First-principles data

SmNiGa2 (Cmmm)
functional: r²SCAN
width of hyperbolic range: 0.00 eV
mean interband ε2 from 800 to 2500 nm: 25